Relaxed structures from a DFT study of these cases:
- a Si vacancy with added H near the interface of Si3N4 on Si(001)
- a Si vacancy near the interface of Si3N4 on Si(001)

They can include metastable forms and reference structures, such as a clean host or a free molecule. Learned potentials proposed many of the starting structures, and made any amorphous part.

A periodic cell (H19N72Si162, net moment 1 μB), relaxed in r2SCAN:
253
Lattice="11.5491 0 0 0 11.5491 0 0.5542 0.4135 28.1478" pbc="T T T"
N 6.851 3.538 0.015
Si 6.552 8.958 0.037
N 11.389 5.043 0.099
N 6.54 10.645 0.113
H 0.096 6.006 0.283
N 4.028 3.945 0.455
N 4.147 0.236 0.569
Si 9.707 0.46 0.792
Si 9.908 4.569 0.978
Si 9.717 8.475 0.952
Si 2.474 3.463 1.143
Si 5.633 3.8 1.204
Si 2.541 11.521 1.233
Si 2.823 7.714 1.333
Si 5.636 11.417 1.407
Si 5.218 7.827 1.547
Si 9.971 2.365 2.212
Si 2.136 5.655 2.358
Si 9.773 6.393 2.379
Si 5.893 5.799 2.511
Si 9.644 10.195 2.482
Si 5.996 1.914 2.57
Si 2.179 9.628 2.579
Si 2.277 1.802 2.705
Si 5.726 9.672 2.926
Si 8.046 2.137 3.719
Si 0.192 6.037 3.706
Si 0.209 2.128 3.785
Si 7.885 6.028 3.777
Si 0.114 9.857 3.769
Si 3.984 5.748 3.902
Si 7.838 9.82 3.952
Si 4.16 1.909 4.06
Si 3.859 9.703 4.231
Si 7.957 4.047 5.115
Si 0.207 4.082 5.112
Si 0.189 0.198 5.192
Si 7.917 0.24 5.224
Si 0.19 7.899 5.153
Si 4.08 3.901 5.319
Si 3.981 7.668 5.344
Si 7.872 7.857 5.253
Si 4.032 0.093 5.498
Si 9.857 4.015 6.516
Si 9.837 0.141 6.598
Si 2.088 3.993 6.572
Si 6.066 3.986 6.576
Si 2.045 7.804 6.631
Si 5.969 7.786 6.638
Si 9.834 7.82 6.564
Si 6.045 0.142 6.691
Si 2.038 0.165 6.691
Si 9.853 2.106 7.918
Si 9.854 5.896 7.939
Si 2.074 2.111 7.994
Si 6.026 2.096 7.994
Si 2.087 5.883 7.981
Si 6.04 5.864 8.003
Si 2.101 9.729 7.983
Si 6.02 9.716 7.996
Si 9.844 9.732 7.957
Si 4.051 2.096 9.297
Si 7.966 2.088 9.331
Si 4.058 5.871 9.291
Si 4.058 9.722 9.31
Si 11.723 2.094 9.36
Si 0.186 5.866 9.358
Si 7.979 5.873 9.373
Si 0.203 9.699 9.362
Si 7.941 9.698 9.365
Si 0.215 11.672 10.647
Si 4.066 11.681 10.602
Si 7.973 11.688 10.642
Si 4.031 3.988 10.707
Si 0.215 7.761 10.747
Si 4.091 7.769 10.67
Si 7.968 3.962 10.777
Si 11.74 3.988 10.77
Si 7.978 7.778 10.767
Si 6.01 0.177 11.919
Si 5.966 4.019 12.047
Si 9.881 11.621 12.036
Si 2.156 11.682 11.969
Si 2.126 3.963 12.124
Si 2.186 7.703 12.055
Si 6.002 7.758 12.068
Si 9.882 3.918 12.207
Si 9.889 7.779 12.191
Si 2.212 9.71 13.231
Si 6.135 9.795 13.221
Si 5.936 2.071 13.323
Si 2.143 1.992 13.424
Si 9.976 1.894 13.489
Si 5.93 5.862 13.542
Si 9.978 9.772 13.495
Si 2.168 5.838 13.577
Si 9.821 5.846 13.587
Si 4.19 9.899 14.446
Si 7.897 1.973 14.559
Si 7.958 9.73 14.708
Si 4.058 2.13 14.782
Si 0.457 9.666 14.787
Si 7.836 5.826 14.932
Si 11.767 5.779 14.933
Si 0.362 1.681 14.962
Si 4.06 5.869 15.069
Si 4.135 8.154 15.914
Si 3.891 11.678 15.962
Si 7.738 11.699 15.969
Si 7.839 3.718 16.084
Si 11.704 3.696 16.109
Si 11.831 7.782 16.192
Si 7.792 7.863 16.159
Si 1.515 11.192 16.368
Si 3.976 3.799 16.54
H 9.783 9.807 17.025
Si 9.757 3.169 17.313
Si 9.777 8.323 17.289
Si 2.288 8.564 17.254
Si 9.434 0.765 17.44
Si 5.887 8.499 17.447
Si 5.857 11.664 17.402
Si 6.112 3.213 17.635
Si 1.781 3.481 17.751
N 1.793 10.21 17.902
N 5.971 10.1 18.193
H 2.343 1.236 18.333
N 6.152 1.536 18.448
N 2.784 7.444 18.491
N 1.631 1.911 18.591
H 6.354 6.59 18.729
N 5.666 7.338 18.716
N 9.758 4.061 18.873
N 6.59 4.338 18.934
N 1.263 4.69 18.947
H 11.58 7.314 18.891
H 6.692 10.088 18.924
N 3.96 5.127 19.442
Si 4.173 6.851 19.381
Si 1.369 7.413 19.494
N 11.072 9.963 19.502
Si 9.877 11.224 19.479
Si 9.782 8.772 19.612
Si 1.214 10.234 19.605
Si 8.173 4.096 19.662
Si 11.279 4.346 19.762
Si 0.758 1.474 20.064
N 8.693 10.124 20.144
Si 6.359 1.704 20.206
Si 5.31 4.322 20.186
N 10.654 0.948 20.267
Si 2.403 4.992 20.282
N 1.742 8.869 20.398
H 10.03 1.722 20.469
N 7.777 2.641 20.6
N 5.057 2.729 20.701
N 0.454 3.031 20.663
N 1.623 11.603 20.666
N 1.718 6.463 20.821
H 3.99 10.286 20.844
N 9.233 7.798 20.968
N 8.338 5.078 21.078
H 6.056 8.634 21.107
N 4.154 7.229 21.154
N 10.903 5.152 21.277
N 5.951 0.587 21.502
Si 2.594 7.858 21.469
H 6.479 5.806 21.591
Si 8.296 9.24 21.601
N 5.73 5.129 21.661
Si 9.533 6.198 21.671
N 6.572 9.237 21.747
N 3.028 4.447 21.815
N 3.951 10.426 21.856
Si 8.248 3.618 21.985
Si 11.202 3.569 22.051
Si 4.843 1.821 22.154
Si 4.244 5.763 22.203
Si 2.611 11.512 22.161
N 3.122 1.617 22.343
Si 5.661 10.599 22.289
N 9.745 2.827 22.369
H 11.543 8.834 22.483
Si 2.464 3.155 22.822
H 10.982 11.619 22.787
N 11.271 8.014 23.014
N 2.377 8.154 23.06
N 0.78 3.089 23.21
N 8.929 9.569 23.225
N 9.248 6.455 23.407
N 7.95 3.838 23.702
N 8.193 0.976 23.847
N 5.403 2.055 23.809
Si 9.789 8.116 23.816
N 2.055 10.887 23.753
N 10.857 11.559 23.798
Si 9.073 2.449 23.893
N 4.182 5.996 23.912
Si 1.085 7.474 23.878
N 6.021 10.854 23.997
N 1.33 5.834 24.081
H 4.392 7.952 24.235
Si 9.197 11.109 24.167
Si 2.638 9.302 24.279
Si 6.559 0.911 24.438
N 3.053 3.564 24.361
H 0.563 5.338 24.526
Si 8.357 5.357 24.47
Si 2.793 5.24 24.74
N 4.268 8.864 24.666
Si 11.959 2.776 24.834
Si 0.772 11.575 24.75
N 7.01 6.329 24.88
Si 5.461 5.674 25.009
N 10.25 2.546 25.057
Si 4.433 2.825 25.059
N 1.385 8.472 25.28
Si 5.53 9.795 25.277
N 1.269 1.515 25.524
N 10.081 8.422 25.537
N 5.21 4.168 25.776
N 8.788 10.858 25.845
N 11.924 4.112 25.902
N 9.092 4.921 25.999
N 11.877 10.739 26.125
N 6.559 1.032 26.184
Si 10.28 3.755 26.238
Si 11.65 9.059 26.233
N 3.904 1.755 26.309
N 6.965 8.859 26.277
Si 8.804 9.245 26.342
Si 6.744 7.096 26.441
N 2.79 5.358 26.484
N 4.725 10.603 26.514
N 5.165 6.546 26.567
Si 2.285 1.734 26.935
Si 7.984 0.404 27.026
Si 5.018 0.657 26.994
H 4.013 10.063 26.988
Si 4.421 5.083 27.066
Si 1.398 4.592 27.161
H 10.213 3.271 27.614
Si 8.566 5.103 27.674
N 7.765 6.598 27.686
Si 11.987 11.087 27.807
N 9.022 1.332 27.904
N 2.039 3.196 27.938
N 11.597 9.258 28.002
N 2.026 11.893 27.988
H 7.753 2.987 28.111
H 8.363 7.326 28.067
H 2.989 8.304 28.051
N 8.836 9.013 28.052

A periodic cell (H19N72Si162, net moment 1 μB), relaxed in r2SCAN:
253
Lattice="11.5491 0 0 0 11.5491 0 0.5542 0.4135 28.1478" pbc="T T T"
N 6.836 3.518 0.022
Si 6.55 8.941 0.035
N 11.386 5.006 0.051
N 6.548 10.631 0.115
H 0.078 5.979 0.202
N 4.018 3.928 0.447
N 4.15 0.23 0.563
Si 9.706 0.453 0.78
Si 9.922 4.539 0.966
Si 9.711 8.459 0.962
Si 2.458 3.455 1.122
Si 5.619 3.798 1.206
Si 2.54 11.525 1.225
Si 2.813 7.73 1.332
Si 5.64 11.417 1.403
Si 5.208 7.835 1.549
Si 9.968 2.365 2.213
Si 2.124 5.668 2.344
Si 9.775 6.38 2.364
Si 5.883 5.809 2.506
Si 9.634 10.203 2.474
Si 5.987 1.924 2.575
Si 2.169 9.648 2.577
Si 2.266 1.815 2.699
Si 5.72 9.685 2.926
Si 8.035 2.179 3.724
Si 0.188 6.069 3.704
Si 0.205 2.165 3.79
Si 7.878 6.06 3.768
Si 0.104 9.897 3.767
Si 3.97 5.785 3.894
Si 7.831 9.862 3.951
Si 4.146 1.952 4.058
Si 3.848 9.75 4.223
Si 0.197 4.129 5.121
Si 7.942 4.098 5.126
Si 0.18 7.941 5.149
Si 0.18 0.242 5.193
Si 7.905 0.287 5.223
Si 7.866 7.901 5.243
Si 4.066 3.951 5.32
Si 3.965 7.718 5.329
Si 4.018 0.141 5.494
Si 9.843 4.088 6.53
Si 9.826 0.208 6.596
Si 2.082 4.061 6.582
Si 6.045 4.065 6.589
Si 2.039 7.87 6.627
Si 5.951 7.864 6.615
Si 9.823 7.886 6.562
Si 2.029 0.227 6.692
Si 6.028 0.211 6.686
Si 9.837 2.175 7.92
Si 2.065 2.177 7.996
Si 6.006 2.166 7.993
Si 2.086 5.964 7.989
Si 6.006 5.974 8.002
Si 9.835 5.982 7.956
Si 2.092 9.798 7.984
Si 6 9.789 7.987
Si 9.833 9.806 7.953
Si 4.038 2.179 9.307
Si 7.944 2.172 9.328
Si 4.044 5.999 9.33
Si 4.047 9.813 9.317
Si 7.922 9.794 9.349
Si 11.712 2.18 9.355
Si 0.185 5.977 9.359
Si 7.934 6.008 9.37
Si 0.193 9.789 9.361
Si 4.052 0.217 10.619
Si 7.94 0.22 10.643
Si 11.751 0.215 10.646
Si 4.041 4.087 10.702
Si 7.91 4.081 10.726
Si 11.74 4.092 10.745
Si 4.059 7.909 10.737
Si 0.215 7.873 10.766
Si 7.957 7.917 10.788
Si 5.988 0.262 11.949
Si 2.137 0.237 11.981
Si 9.856 11.716 12.017
Si 2.135 4.114 12.093
Si 5.96 4.084 12.073
Si 9.826 4.108 12.098
Si 2.143 7.902 12.148
Si 5.993 7.917 12.114
Si 9.888 7.921 12.198
Si 9.844 2.1 13.311
Si 6.065 9.943 13.341
Si 2.174 2.14 13.368
Si 5.917 2.127 13.385
Si 2.116 9.917 13.396
Si 5.963 5.972 13.501
Si 9.97 9.901 13.536
Si 2.175 5.974 13.574
Si 9.816 5.972 13.559
Si 7.91 2 14.595
Si 11.77 2.08 14.619
Si 4.102 10.103 14.595
Si 7.967 9.822 14.749
Si 4.018 2.228 14.839
Si 7.848 5.893 14.915
Si 11.759 5.951 14.904
Si 4.123 6.025 15.001
Si 0.363 10.026 15.006
Si 4.146 8.252 15.937
Si 7.884 3.775 16.069
Si 11.731 3.861 16.09
Si 8.077 11.753 16.079
Si 3.842 0.308 16.18
Si 7.792 7.91 16.154
Si 11.828 7.939 16.193
Si 4.095 4.035 16.445
Si 1.363 11.355 17.076
H 9.697 9.781 17.198
Si 9.8 3.252 17.304
Si 9.76 8.282 17.326
Si 2.318 8.489 17.318
Si 6.019 11.726 17.386
Si 5.901 8.549 17.459
Si 6.179 3.279 17.634
Si 1.983 3.758 17.575
Si 9.935 0.844 17.706
H 2.228 2.373 18.078
N 1.863 10.023 18.086
N 11.763 0.681 18.185
N 6.038 10.155 18.18
N 6.256 1.593 18.434
N 2.765 7.34 18.531
N 5.65 7.37 18.712
N 9.752 4.154 18.836
H 6.402 6.695 18.814
H 11.581 7.199 18.923
H 6.756 10.102 18.918
N 6.635 4.362 18.964
N 1.312 4.645 18.976
Si 4.189 6.811 19.39
N 4.005 5.084 19.453
Si 1.358 7.306 19.553
Si 9.727 8.608 19.649
N 10.989 9.812 19.607
Si 8.209 4.092 19.684
Si 11.297 4.24 19.689
Si 1.142 10.091 19.693
Si 9.74 11.05 19.678
Si 11.895 1.095 20.009
N 8.55 9.899 20.14
Si 6.402 1.678 20.196
Si 5.353 4.283 20.2
Si 2.454 4.942 20.292
N 11.83 2.748 20.422
N 1.69 8.749 20.488
N 7.811 2.611 20.595
N 1.549 11.522 20.645
N 5.095 2.684 20.697
N 10.419 0.57 20.787
H 3.991 10.246 20.806
N 1.742 6.368 20.88
N 9.233 7.655 21.025
H 9.839 1.353 21.087
N 8.387 5.013 21.13
N 10.972 4.983 21.245
N 4.171 7.167 21.168
H 5.981 8.521 21.19
N 5.978 0.52 21.472
Si 2.605 7.771 21.512
H 6.518 5.753 21.625
N 5.767 5.076 21.68
Si 9.619 6.075 21.715
Si 8.241 9.075 21.65
N 3.071 4.354 21.802
N 6.518 9.115 21.823
N 3.938 10.38 21.818
Si 11.219 3.37 21.928
Si 8.268 3.547 22.003
Si 4.866 1.751 22.13
Si 2.587 11.456 22.13
Si 4.273 5.698 22.205
N 3.151 1.538 22.31
Si 5.648 10.536 22.282
N 9.751 2.739 22.383
H 11.549 8.764 22.478
Si 2.498 3.065 22.796
H 10.949 11.526 22.779
N 11.289 7.948 23.023
N 0.803 2.954 23.108
N 2.409 8.087 23.098
N 8.913 9.463 23.247
N 9.325 6.345 23.45
N 7.969 3.757 23.72
N 2.05 10.828 23.736
N 8.198 0.901 23.843
N 5.414 2.006 23.788
Si 9.812 8.034 23.838
N 10.851 11.468 23.798
Si 9.086 2.368 23.906
N 4.202 5.932 23.905
Si 1.101 7.418 23.895
N 1.351 5.774 24.044
N 6.008 10.811 23.99
Si 9.196 11.029 24.168
N 3.048 3.498 24.343
H 4.395 7.91 24.256
Si 2.642 9.256 24.294
Si 6.562 0.86 24.428
H 0.572 5.26 24.443
Si 8.387 5.272 24.489
Si 2.805 5.179 24.715
N 4.271 8.82 24.691
Si 0.768 11.516 24.737
Si 11.982 2.72 24.768
N 7.042 6.263 24.876
N 10.28 2.475 25.048
Si 4.44 2.771 25.04
Si 5.485 5.616 25
N 1.388 8.419 25.298
Si 5.536 9.755 25.281
N 1.28 1.464 25.49
N 10.092 8.371 25.557
N 5.214 4.113 25.763
N 11.95 4.062 25.836
N 8.792 10.81 25.851
N 9.107 4.827 26.019
N 11.894 10.696 26.129
N 6.564 0.994 26.172
Si 10.322 3.682 26.232
Si 11.656 9.019 26.248
N 3.907 1.709 26.29
N 6.971 8.815 26.275
Si 6.763 7.049 26.431
Si 8.809 9.199 26.351
N 2.799 5.319 26.454
N 4.744 10.563 26.528
N 5.185 6.494 26.55
Si 2.286 1.698 26.907
Si 5.025 0.625 26.989
Si 4.424 5.042 27.046
H 4.024 10.027 26.994
Si 7.992 11.924 27.018
Si 1.401 4.553 27.115
H 10.335 3.236 27.624
Si 8.575 5.054 27.678
N 7.792 6.559 27.672
Si 11.991 11.063 27.806
N 9.026 1.322 27.88
N 2.039 3.166 27.909
H 2.986 8.328 28.049
N 11.596 9.237 28.016
N 2.029 11.875 27.981
H 7.722 2.961 28.116
H 8.374 7.292 28.069
N 8.832 8.985 28.062

A periodic cell (H19N72Si162, charge -1), relaxed in r2SCAN:
253
Lattice="11.5491 0 0 0 11.5491 0 0.5542 0.4135 28.1478" pbc="T T T"
N 6.853 3.524 0.027
Si 6.55 8.94 0.029
N 11.394 5.015 0.082
N 6.547 10.629 0.112
H 0.107 5.977 0.261
N 4.03 3.93 0.456
N 4.152 0.217 0.563
Si 9.707 0.453 0.784
Si 9.915 4.555 0.975
Si 9.711 8.464 0.957
Si 2.473 3.453 1.137
Si 5.632 3.797 1.211
Si 2.544 11.515 1.231
Si 2.817 7.724 1.339
Si 5.643 11.412 1.403
Si 5.213 7.833 1.55
Si 9.963 2.367 2.215
Si 2.13 5.664 2.355
Si 9.772 6.389 2.375
Si 5.886 5.807 2.515
Si 9.635 10.201 2.476
Si 5.989 1.918 2.578
Si 2.172 9.641 2.585
Si 2.27 1.806 2.705
Si 5.723 9.682 2.93
Si 8.034 2.171 3.732
Si 0.188 6.063 3.709
Si 0.203 2.156 3.79
Si 7.878 6.057 3.781
Si 0.104 9.89 3.771
Si 3.974 5.779 3.904
Si 7.832 9.856 3.957
Si 4.148 1.942 4.065
Si 3.853 9.742 4.231
Si 0.194 4.117 5.12
Si 7.94 4.09 5.135
Si 0.173 0.233 5.199
Si 7.903 0.279 5.235
Si 0.178 7.936 5.152
Si 4.063 3.94 5.326
Si 3.965 7.711 5.341
Si 7.863 7.897 5.256
Si 4.016 0.133 5.505
Si 9.845 4.073 6.534
Si 9.822 0.194 6.611
Si 2.074 4.047 6.584
Si 6.039 4.054 6.598
Si 2.032 7.862 6.632
Si 5.949 7.854 6.631
Si 9.824 7.876 6.568
Si 2.022 0.216 6.699
Si 6.025 0.203 6.7
Si 9.834 2.163 7.933
Si 2.055 2.166 8.004
Si 6 2.16 8.009
Si 2.07 5.951 7.987
Si 6 5.958 8.014
Si 9.842 5.968 7.956
Si 2.08 9.787 7.994
Si 5.99 9.78 8.002
Si 9.826 9.787 7.969
Si 4.024 2.173 9.317
Si 7.941 2.163 9.343
Si 4.021 5.988 9.325
Si 4.031 9.805 9.329
Si 11.706 2.165 9.374
Si 7.945 5.979 9.364
Si 11.731 5.96 9.376
Si 0.184 9.773 9.379
Si 7.911 9.769 9.364
Si 4.031 0.211 10.631
Si 7.936 0.203 10.645
Si 11.743 0.198 10.667
Si 4.017 4.088 10.705
Si 7.93 4.074 10.747
Si 4.025 7.891 10.737
Si 11.738 4.076 10.769
Si 7.933 7.871 10.787
Si 11.755 7.855 10.787
Si 5.981 0.234 11.939
Si 2.123 0.235 12.011
Si 5.95 4.093 12.045
Si 9.843 11.699 12.034
Si 2.127 4.096 12.127
Si 9.841 4.071 12.149
Si 5.955 7.846 12.103
Si 2.13 7.903 12.183
Si 9.859 7.895 12.194
Si 5.91 2.14 13.318
Si 6.041 9.871 13.282
Si 2.174 2.134 13.411
Si 9.872 2.057 13.372
Si 2.117 9.925 13.439
Si 5.888 5.922 13.548
Si 9.952 9.871 13.531
Si 2.154 5.966 13.605
Si 9.798 5.97 13.583
Si 7.869 2.027 14.554
Si 4.142 10.064 14.596
Si 11.8 2.087 14.742
Si 7.919 9.768 14.697
Si 4.072 2.129 14.81
Si 7.805 5.871 14.913
Si 11.746 6.046 14.943
Si 0.325 10.084 15.016
Si 4.04 5.9 15.111
Si 4.146 8.195 15.926
Si 7.854 11.73 15.956
Si 7.812 3.773 16.076
Si 11.63 3.964 16.061
Si 7.769 7.882 16.149
Si 3.919 0.255 16.162
Si 11.845 8.051 16.235
Si 0.336 0.637 16.629
Si 3.946 3.749 16.565
H 9.579 9.806 17.157
Si 9.737 3.216 17.274
Si 9.74 8.315 17.298
Si 5.968 11.696 17.349
Si 9.637 0.75 17.353
Si 2.378 8.546 17.352
Si 5.886 8.52 17.459
Si 6.123 3.206 17.64
Si 1.653 3.286 17.646
H 2.507 10.882 17.786
N 1.013 1.624 18.164
N 6.047 10.126 18.161
N 2.173 10.034 18.253
N 6.252 1.541 18.442
N 2.741 7.315 18.526
N 5.635 7.355 18.733
H 6.369 6.654 18.799
N 9.772 4.036 18.869
N 6.628 4.322 18.945
N 1.313 4.478 18.937
H 11.544 7.124 18.888
H 6.799 10.099 18.861
N 4.008 5.058 19.434
Si 4.162 6.787 19.387
N 11.101 9.894 19.413
Si 9.855 11.132 19.422
Si 1.323 7.282 19.514
Si 9.815 8.685 19.602
Si 8.202 4.062 19.669
Si 11.304 4.221 19.746
Si 1.243 10.116 19.71
Si 0.607 1.314 19.922
N 8.704 10.015 20.108
Si 6.401 1.666 20.192
Si 5.357 4.276 20.187
Si 2.453 4.862 20.238
N 10.558 0.779 20.366
N 1.571 8.696 20.523
H 9.939 1.556 20.575
N 7.806 2.605 20.609
N 0.441 2.858 20.611
N 5.092 2.681 20.693
N 1.595 11.556 20.66
N 1.718 6.295 20.805
H 3.991 10.221 20.816
N 9.293 7.726 20.983
H 6.102 8.641 21.017
N 8.372 5.03 21.096
N 4.128 7.146 21.164
N 10.94 5.024 21.27
N 5.982 0.538 21.49
Si 2.544 7.7 21.492
H 6.496 5.77 21.609
Si 8.321 9.171 21.587
N 5.759 5.078 21.669
Si 9.591 6.117 21.679
N 6.591 9.182 21.731
N 3.066 4.35 21.8
N 3.957 10.382 21.826
Si 11.231 3.434 22.016
Si 8.277 3.566 21.991
Si 4.87 1.769 22.137
Si 2.613 11.469 22.134
Si 4.256 5.686 22.194
N 3.155 1.552 22.34
Si 5.671 10.548 22.261
N 9.76 2.753 22.383
H 11.571 8.71 22.427
Si 2.489 3.08 22.815
H 10.985 11.574 22.777
N 11.291 7.95 23.036
N 2.394 8.058 23.083
N 0.804 3.005 23.196
N 8.939 9.51 23.222
N 9.28 6.39 23.416
N 7.972 3.784 23.71
N 2.061 10.827 23.735
N 8.203 0.92 23.847
N 5.423 2.013 23.8
Si 9.803 8.061 23.816
N 10.867 11.51 23.791
Si 9.086 2.39 23.9
N 4.197 5.931 23.904
Si 1.092 7.413 23.91
N 6.024 10.804 23.979
N 1.341 5.77 24.08
H 4.404 7.906 24.23
Si 9.209 11.056 24.159
Si 2.645 9.244 24.264
Si 6.567 0.859 24.422
N 3.063 3.506 24.358
H 0.571 5.256 24.494
Si 8.377 5.303 24.47
Si 2.807 5.181 24.729
N 4.275 8.816 24.666
Si 0.786 11.524 24.736
Si 11.97 2.722 24.823
N 7.028 6.281 24.876
Si 4.451 2.778 25.05
Si 5.476 5.625 25
N 10.262 2.489 25.068
N 1.395 8.425 25.298
Si 5.533 9.755 25.265
N 1.285 1.466 25.515
N 10.089 8.38 25.542
N 5.223 4.122 25.776
N 8.802 10.819 25.844
N 11.935 4.061 25.892
N 9.102 4.868 26.006
N 11.891 10.702 26.121
N 6.565 0.986 26.17
Si 10.294 3.704 26.241
Si 11.657 9.024 26.238
N 3.916 1.714 26.302
N 6.97 8.824 26.272
Si 8.811 9.207 26.342
Si 6.754 7.059 26.43
N 2.8 5.318 26.472
N 4.737 10.561 26.512
N 5.176 6.505 26.555
Si 2.296 1.7 26.924
Si 5.028 0.617 26.988
H 4.008 10.028 26.968
Si 7.993 11.923 27.015
Si 1.405 4.556 27.147
Si 4.429 5.047 27.056
H 10.25 3.25 27.629
Si 8.576 5.074 27.674
N 7.776 6.571 27.678
Si 11.991 11.067 27.8
N 9.023 1.315 27.889
N 2.05 3.166 27.93
N 11.594 9.242 28.008
N 2.032 11.87 27.987
H 7.744 2.968 28.121
H 8.366 7.303 28.064
H 2.985 8.321 28.057
N 8.833 8.989 28.054
